{"formula": "BaSrLaBiO6", "sg": "Pc", "xc": "DFT-r2SCAN", "C46 [GPa]": 6.6}
{"formula": "CaTl3", "sg": "Pm-3m", "xc": "DFT-r2SCAN", "C11 [GPa]": 54.1, "C12 [GPa]": 28.4, "C44 [GPa]": 17.1}
{"formula": "Hg4ZnTe5", "sg": "R3m", "xc": "r²SCAN+rVV10", "C11 [GPa]": 67.0, "C12 [GPa]": 33.8, "C13 [GPa]": 30.9, "C33 [GPa]": 75.2, "C44 [GPa]": 12.7, "C14 [GPa]": -6.0}
{"formula": "Y6Si2TeS3", "sg": "C2/m", "xc": "DFT-r2SCAN", "C44 [GPa]": 71.8, "C55 [GPa]": 43.3, "C66 [GPa]": 42.2, "C15 [GPa]": 13.6, "C25 [GPa]": -7.8, "C35 [GPa]": -5.1}